Computed values

Task: estimate the r²SCAN result for LiRh3Tm2 (space group No. 164) (remark: 4f moments left out).
Answer: net magnetization 0.0 Bohr magnetons per atom

Task: estimate the r²SCAN result for Ti4C3O (space group R-3m).
Answer: net magnetization 0.0 Bohr magnetons per atom

Q: What does PBEsol give for Ba3Lu2O6 (space group No. 139)?
A: The net magnetization is 0.0 Bohr magnetons per atom.

Q: What does r²SCAN give for N2Sc3Tl (space group No. 194)?
A: The net magnetization is 0.0 Bohr magnetons per atom.